Simulation summary

* Al2B5N6P (R3m): PET-MAD-S 1.6 (machine-learned potential) (remark: without LO-TO splitting) highest optical phonon frequency at Γ 1211 cm^-1